DFT results

(101) surface of α-cristobalite SiO2 with 4.9 Q³ silanols per nm², reaction O-AlMe(OiPr)* + OH → O-AlMe(OCMe2)* + H2O (hydrogen abstraction by a radical; following O-H* + AlMe2(OiPr) → O-AlMe(OiPr)* + CH4; the grafted Al is bonded to one O and one OH of the surface), 1.63 nm² surface cell | HSE06-D3(BJ)//r2SCAN+rVV10 (remark: not checked against measurements) | reaction energy (from the separated reactants to the separated products) -1.12 eV | reaction energy (from the separated reactants to the adsorbed products, before desorption) -1.72 eV | desorption energy of the gaseous product 0.60 eV